DFT results

Nb5Se2 in I4/mmm, Sb substituting for Nb (8-fold site), 1 in 25 / HSE06+D3(BJ) / DOS within ~0.4 eV of EF 0.501 states/eV per atom
Cs2WSBr5 in I4mm, #107 / DFT-HSE06 / DOS within ~0.4 eV of EF 0.286 states/eV per atom
Ta3Nb3Co7 in R3m, Sn substituting for Ta (16-fold site), 1 in 12 / r²SCAN-L / DOS within ~0.4 eV of EF 1.171 states/eV per atom
CrRh7 in Fm-3m, #225 / DFT-HSE06 / DOS within ~0.4 eV of EF 0.740 states/eV per atom / spin polarization near EF 11.68 % / highest spin magnetic moment among all atomic sites 3.329 Bohr magnetons
Co3Ni5 in Pmm2, #25, neutral Co monovacancy (V_Co) (site 3 of 3), calculated in a cell of 32 atoms / DFT-PBEsol / DOS within ~0.4 eV of EF 1.246 states/eV per atom / spin polarization near EF -65.29 % / total spin moment ms of the cell 31.2 Bohr magnetons / highest spin magnetic moment among all atomic sites 1.779 Bohr magnetons
Zr3TiAs4 in P3m1, #156, neutral Zr monovacancy (V_Zr) (site 3 of 3), calculated in a cell of 32 atoms / r²SCAN+SOC / DOS within ~0.4 eV of EF 0.428 states/eV per atom
YSc2Zn in P4mm, #99, neutral Sc monovacancy (V_Sc) (13-fold site), calculated in a cell of 32 atoms / DFT-PBEsol / DOS within ~0.4 eV of EF 1.376 states/eV per atom
Zr5Ir3 in P63/mcm, #193, Ir-site Ni (Ni_Ir), 1 out of 12 / BEEF-vdW / DOS within ~0.4 eV of EF 0.931 states/eV per atom
Ba2As in Pnma / OFR2 / DOS within ~0.4 eV of EF 0.730 states/eV per atom
Mg2FeO4 in I41/amd, #141, neutral N interstitial defect (N_i), calculated in a cell of 28 atoms / optB86b-vdW / DOS within ~0.4 eV of EF 0.290 states/eV per atom / spin polarization near EF 34.95 % / total spin moment ms of the cell 18.5 Bohr magnetons / highest spin magnetic moment among all atomic sites 3.827 Bohr magnetons
HfRuNiZn in Pmmm / DFT-PBEsol / DOS within ~0.4 eV of EF 0.261 states/eV per atom / shear modulus (VRH average) 80.42 GPa / Hill-averaged Young's modulus 211.4 GPa / Poisson's ratio (Hill) 0.314
ScZrTi2P2 in I4mm, #107, neutral interstitial Ti (Ti_i), calculated in a cell of 30 atoms / r²SCAN+D3(BJ) / DOS within ~0.4 eV of EF 0.707 states/eV per atom
Sc6SbAs3S2 in P-1, #2, Sc-site Ga (Ga_Sc) (next to 3 As, 2 S and 1 Sb), 1 out of 18 / DFT-r2SCAN / DOS within ~0.4 eV of EF 0.316 states/eV per atom
CoNi5S8 in I-4m2, #119, neutral interstitial S (S_i), calculated in a cell of 28 atoms / DFT-PBEsol / DOS within ~0.4 eV of EF 0.562 states/eV per atom
L21 ScNi2Al, Ni-site Zn (Zn_Ni), 1 out of 16 / DFT (LDA) / DOS within ~0.4 eV of EF 0.611 states/eV per atom
TiRu2NiAl2 in P4mm / DFT-r2SCAN / DOS within ~0.4 eV of EF 0.386 states/eV per atom
Nb2AlC MAX phase in P63/mmc, #194, C-site Br (Br_C), 1 out of 8 / AM05 / DOS within ~0.4 eV of EF 0.402 states/eV per atom
Au6InSn3 in Cmc21, #36, neutral Sn monovacancy (V_Sn) (5-fold site), calculated in a cell of 40 atoms / DFT-HSE06 / DOS within ~0.4 eV of EF 0.311 states/eV per atom
Rh2Al5 in P63/mmc, #194, Al-site Ge (Ge_Al) (next to 6 Al and 6 Rh), 1 out of 20 / DFT-HSE06 / DOS within ~0.4 eV of EF 0.192 states/eV per atom
Ba5Sr4 in I4/mmm, #139 / OFR2 / DOS within ~0.4 eV of EF 1.514 states/eV per atom
Ru3Rh2Co7 in P3m1, Ag substituting for Ru (site 1 of 3), 11.1% Ag / DFT-r2SCAN / DOS within ~0.4 eV of EF 0.915 states/eV per atom / spin polarization near EF -34.65 % / total spin moment ms of the cell 43.49 Bohr magnetons / highest spin magnetic moment among all atomic sites 2.029 Bohr magnetons
CaZrCu2 in P4/mmm, #123, neutral Cu on the Zr site (Cu_Zr), calculated in a cell of 32 atoms / DFT-PBEsol / DOS within ~0.4 eV of EF 0.770 states/eV per atom
Co2NiCu5 in Pmm2, #25 / DFT (LDA) / DOS within ~0.4 eV of EF 0.825 states/eV per atom / spin polarization near EF -40.76 % / highest spin magnetic moment among all atomic sites 1.527 Bohr magnetons
ε-Fe5Al8, Al-site Hg (Hg_Al) (11-fold site), 1 out of 16 / DFT-HSE06 / DOS within ~0.4 eV of EF 0.276 states/eV per atom / spin polarization near EF -4.48 % / total spin moment ms of the cell 23.77 Bohr magnetons / highest spin magnetic moment among all atomic sites 3.029 Bohr magnetons
Ba2SrRuSb2O6 in P-3m1, #164 / DFT-HSE06 / DOS within ~0.4 eV of EF 0.220 states/eV per atom
NbAu2Zn3 in P4/mmm, #123, neutral Zn monovacancy (V_Zn) (next to 8 Au and 4 Zn), calculated in a cell of 24 atoms / DFT-r2SCAN / DOS within ~0.4 eV of EF 0.412 states/eV per atom
CaRh4P3 in P4/mmm, neutral P-on-Ca antisite, 32-atom cell / SCAN / DOS within ~0.4 eV of EF 0.363 states/eV per atom
YTaN2 in Pnma, #62, Y-site Bi (Bi_Y), 1 out of 8 / r²SCAN+D3(BJ) / DOS within ~0.4 eV of EF 0.200 states/eV per atom
In3BiTe4 in I4/mmm, #139 / r²SCAN+SOC / DOS within ~0.4 eV of EF 0.444 states/eV per atom
CdI2-type hafnium ditelluride, Hf-site Mg (Mg_Hf), 25% Mg-doped / optB88-vdW / DOS within ~0.4 eV of EF 0.484 states/eV per atom
RuZnSn4 in I4/mcm, #140, Ru-site Mn (Mn_Ru), 1 out of 4 / DFT-PBEsol (remark: doubtful: the k-mesh, or the interpolation on it, may be too coarse) / DOS within ~0.4 eV of EF 0.220 states/eV per atom
gamma′-trinickel aluminide in Pm-3m, #221, Al-site As (As_Al), 1 out of 8 / HLE17 / DOS within ~0.4 eV of EF 0.799 states/eV per atom / spin polarization near EF -29.48 % / total spin moment ms of the cell 3.339 Bohr magnetons / highest spin magnetic moment among all atomic sites 0.165 Bohr magnetons